First-principles data

Crystal, Space group, System, Theory, q_Bader(S) averaged over 4 atoms 2.4 Å from the defect center [e], q_Bader(Zn) averaged over 11 atoms 3.9 Å from the defect center [e]
zinc-blende ZnS, F-43m, "Sc on Zn's site, charge +1", r2SCAN, -1.05, 0.94